{"formula": "Ge-site P-doped Si3Ge (P-4m2, P/(P+Ge) = 6.25%, N_P = 7.5×10²⁰ cm⁻³)", "case": "ordered alloy, periodic array of neutral dopants, at the undoped r2SCAN lattice, no spin-orbit coupling", "xc": "TASK on r²SCAN geometries", "remark": "not checked against measurements; the sampled k-points may miss some valleys", "Fermi level above the conduction band edge [eV]": 0.472}
{"formula": "Zr-doped InGaZnO4 (R3m, 25% of Ga sites substituted, 3.1×10²¹ cm⁻³)", "case": "crystal with Ga and Zn in separate layers, periodic array of neutral dopants, at the undoped r2SCAN lattice, no spin-orbit coupling", "xc": "HSE06 on r²SCAN geometries", "remark": "not checked against measurements", "Fermi level above the conduction band edge (undoped host with as many electrons in jellium) [eV]": 2.116}
{"formula": "Sb-doped 3C-SiC (F-43m) with 3.7% of the C sites substituted (1.8×10²¹ cm⁻³)", "case": "periodic array of neutral dopants, at the undoped r2SCAN lattice, no spin-orbit coupling", "xc": "LAK on r²SCAN geometries", "remark": "not checked against measurements", "Fermi level above the conduction band edge (undoped host with as many electrons in rigid bands) [eV]": 0.694, "density of states at the Fermi level (undoped host with as many electrons in rigid bands) [per eV per cm³]": 4.4e+21}
{"formula": "Ge-doped InGaZnO4 (R3m, 11.1% of In sites substituted, 1.4×10²¹ cm⁻³)", "case": "crystal with Ga and Zn in separate layers, periodic array of neutral dopants, at the undoped r2SCAN lattice, no spin-orbit coupling", "xc": "r2SCAN meta-GGA", "remark": "not checked against measurements", "Fermi level above the conduction band edge (undoped host with as many electrons in jellium) [eV]": 1.344}
{"formula": "4H-SiC (P63mc) with Sb on 1.56% of the C sites (7.6×10²⁰ cm⁻³)", "case": "periodic array of neutral dopants, site beside 4 Si (hexagonal), at the undoped r2SCAN lattice, site symmetry 3m, no spin-orbit coupling", "xc": "HSE06 on r²SCAN geometries", "remark": "not checked against measurements; another form is close in energy, and other methods may prefer it", "Fermi level above the conduction band edge (undoped host with as many electrons in jellium) [eV]": 0.291}
{"formula": "SnO2 (P42/mnm) heavily doped with Nb to 1.7×10²¹ cm⁻³ (6.25% substitution of Sn)", "case": "periodic array of neutral dopants, at the undoped r2SCAN lattice, no spin-orbit coupling", "xc": "TASK on r²SCAN geometries", "remark": "not checked against measurements; dopant states pin the Fermi level, so the carrier count is an estimate", "Fermi level above the conduction band edge (undoped host with as many electrons in rigid bands) [eV]": 0.296, "density of states at the Fermi level (undoped host with as many electrons in rigid bands) [per eV per cm³]": 5.6e+20}
{"formula": "Bi-doped SiGe (F-43m, 3.7×10²⁰ cm⁻³, 1.56% of Si sites substituted)", "case": "ordered alloy, periodic array of neutral dopants, at the undoped r2SCAN lattice, no spin-orbit coupling", "xc": "HSE06 on r²SCAN geometries", "remark": "not checked against measurements", "Fermi level above the conduction band edge [eV]": 0.137}
{"formula": "3C-SiC (F-43m) with Bi on 3.12% of the Si sites (1.5×10²¹ cm⁻³)", "case": "periodic array of neutral dopants, at the undoped r2SCAN lattice, no spin-orbit coupling", "xc": "LAK on r²SCAN geometries", "remark": "not checked against measurements", "Fermi level above the conduction band edge (undoped host with as many electrons in rigid bands) [eV]": 0.627, "density of states at the Fermi level (undoped host with as many electrons in rigid bands) [per eV per cm³]": 4e+21}
{"formula": "GaN (P63mc) with Te on 2.78% of the N sites (1.2×10²¹ cm⁻³)", "case": "periodic array of neutral dopants, at the undoped r2SCAN lattice, no spin-orbit coupling", "xc": "r2SCAN meta-GGA", "remark": "not checked against measurements", "Fermi level above the conduction band edge (undoped host with as many electrons in jellium) [eV]": 1.343}
{"formula": "heavily In-doped ZnO (P6₃mc) at a doping level of 5.9×10²⁰ cm⁻³ (1.39% of Zn replaced)", "case": "periodic array of neutral dopants, at the undoped r2SCAN lattice, no spin-orbit coupling", "xc": "r2SCAN meta-GGA", "remark": "not checked against measurements", "Fermi level above the conduction band edge (undoped host with as many electrons in jellium) [eV]": 0.872}
{"formula": "tungsten-doped In2O3 (Ia-3) containing 9.5×10²⁰ cm⁻³ of substitutional W_In (3.12% of that sublattice)", "case": "periodic array of neutral dopants, site beside 6 O, at the undoped r2SCAN lattice, site symmetry 2, no spin-orbit coupling", "xc": "HSE06 on r²SCAN geometries", "remark": "not checked against measurements; another form is close in energy, and other methods may prefer it", "Fermi level above the conduction band edge [eV]": 1.203}
{"formula": "InGaZnO4 (R3m) doped with hafnium to 4.9×10²⁰ atoms/cm³ (4% of the gallium sites)", "case": "crystal with Ga and Zn in separate layers, periodic array of neutral dopants, at the undoped r2SCAN lattice, no spin-orbit coupling", "xc": "TASK on r²SCAN geometries", "remark": "not checked against measurements", "Fermi level above the conduction band edge (undoped host with as many electrons in rigid bands) [eV]": 0.714, "density of states at the Fermi level (undoped host with as many electrons in rigid bands) [per eV per cm³]": 1.2e+21}
{"formula": "4H-SiC (P63mc) with As on 2.08% of the Si sites (1.0×10²¹ cm⁻³)", "case": "periodic array of neutral dopants, site beside 4 C (quasi-cubic), at the undoped r2SCAN lattice, site symmetry 3m, no spin-orbit coupling", "xc": "HSE06 on r²SCAN geometries", "remark": "not checked against measurements; another form is close in energy, and other methods may prefer it", "Fermi level above the conduction band edge (undoped host with as many electrons in jellium) [eV]": 0.334}
{"formula": "Ta-doped InGaZnO4 (R3m, 25% of Zn sites substituted, 3.1×10²¹ cm⁻³)", "case": "crystal with Ga and Zn in separate layers, periodic array of neutral dopants, at the undoped r2SCAN lattice, site symmetry m, no spin-orbit coupling", "xc": "TASK on r²SCAN geometries", "remark": "not checked against measurements; another form is close in energy, and other methods may prefer it; the band is ill-defined, so it's taken as rigid; the Fermi level is uncertain; dopant states pin the Fermi level, so the carrier count is an estimate", "Fermi level above the conduction band edge [eV]": 2.355}
{"formula": "β-phase Ga2O3 (C2/m) at a doping level of 1.6×10²¹ cm⁻³ (I substituting for 2.78% of the O atoms)", "case": "periodic array of neutral dopants, site beside 3 Ga (1 of them tetrahedral), at the undoped r2SCAN lattice, no spin-orbit coupling", "xc": "TASK on r²SCAN geometries", "remark": "not checked against measurements; forms that distort the whole host were lower; the Fermi level is uncertain", "Fermi level above the conduction band edge [eV]": 1.286}
{"formula": "4H-SiC (space group P6₃mc) in which P replaces 2.08% of the Si atoms (1.0×10²¹ cm⁻³)", "case": "periodic array of neutral dopants, site beside 4 C (quasi-cubic), at the undoped r2SCAN lattice, site symmetry 3m, no spin-orbit coupling", "xc": "LAK on r²SCAN geometries", "remark": "not checked against measurements; another form is close in energy, and other methods may prefer it", "Fermi level above the conduction band edge (undoped host with as many electrons in rigid bands) [eV]": 0.324, "density of states at the Fermi level (undoped host with as many electrons in rigid bands) [per eV per cm³]": 6.7e+21}
{"formula": "Sb-doped SiGe (F-43m, 3.7×10²⁰ cm⁻³, 1.56% of Ge sites substituted)", "case": "ordered alloy, periodic array of neutral dopants, at the undoped r2SCAN lattice, no spin-orbit coupling", "xc": "LAK on r²SCAN geometries", "remark": "not checked against measurements", "Fermi level above the conduction band edge (undoped host with as many electrons in rigid bands) [eV]": 0.145, "density of states at the Fermi level (undoped host with as many electrons in rigid bands) [per eV per cm³]": 3.9e+21}
{"formula": "bulk ZnO (P63mc) in which iodine occupies 2.78% of the oxygen positions (impurity density 1.2×10²¹ cm⁻³)", "case": "periodic array of neutral dopants, at the undoped r2SCAN lattice, no spin-orbit coupling", "xc": "r2SCAN meta-GGA", "remark": "not checked against measurements", "Fermi level above the conduction band edge (undoped host with as many electrons in jellium) [eV]": 1.222}
{"formula": "Sn-doped InAs (F-43m, 6.6×10²⁰ cm⁻³, 3.7% of In sites substituted)", "case": "periodic array of neutral dopants, at the undoped r2SCAN+rVV10 lattice, no spin-orbit coupling", "xc": "LAK on r²SCAN geometries", "remark": "not checked against measurements; the sampled k-points may miss some valleys", "Fermi level above the conduction band edge (undoped host with as many electrons in jellium) [eV]": 1.213}
{"formula": "heavily Nb-doped ZnO (P6₃mc) at a doping level of 8.8×10²⁰ cm⁻³ (2.08% of Zn replaced)", "case": "periodic array of neutral dopants, at the undoped r2SCAN lattice, site symmetry m, no spin-orbit coupling", "xc": "r2SCAN meta-GGA", "remark": "not checked against measurements; another form is close in energy, and other methods may prefer it", "Fermi level above the conduction band edge (undoped host with as many electrons in jellium) [eV]": 1.481}
{"formula": "Si-doped GaAs (F-43m, 8.1×10²⁰ cm⁻³, 3.7% of Ga sites substituted)", "case": "periodic array of neutral dopants, at the undoped r2SCAN lattice, no spin-orbit coupling", "xc": "HSE06 on r²SCAN geometries", "remark": "not checked against measurements; the sampled k-points may miss some valleys", "Fermi level above the conduction band edge (undoped host with as many electrons in jellium) [eV]": 0.777}
{"formula": "4H-SiC (space group P6₃mc) in which Sb replaces 2.78% of the Si atoms (1.3×10²¹ cm⁻³)", "case": "periodic array of neutral dopants, site beside 4 C (quasi-cubic), at the undoped r2SCAN lattice, site symmetry 3m, no spin-orbit coupling", "xc": "HSE06 on r²SCAN geometries", "remark": "not checked against measurements; another form is close in energy, and other methods may prefer it", "Fermi level above the conduction band edge [eV]": 0.381}
{"formula": "Te-doped InAs (F-43m, 6.6×10²⁰ cm⁻³, 3.7% of As sites substituted)", "case": "periodic array of neutral dopants, at the undoped r2SCAN+rVV10 lattice, no spin-orbit coupling", "xc": "TASK on r²SCAN geometries", "remark": "not checked against measurements", "Fermi level above the conduction band edge (undoped host with as many electrons in rigid bands) [eV]": 1.285, "density of states at the Fermi level (undoped host with as many electrons in rigid bands) [per eV per cm³]": 3.5e+21}
{"formula": "InGaZnO4 (R3m) doped with titanium to 4.9×10²⁰ atoms/cm³ (4% of the gallium sites)", "case": "crystal with Ga and Zn in separate layers, periodic array of neutral dopants, at the undoped r2SCAN lattice, no spin-orbit coupling", "xc": "TASK on r²SCAN geometries", "remark": "not checked against measurements", "Fermi level above the conduction band edge (undoped host with as many electrons in rigid bands) [eV]": 0.714, "density of states at the Fermi level (undoped host with as many electrons in rigid bands) [per eV per cm³]": 1.2e+21}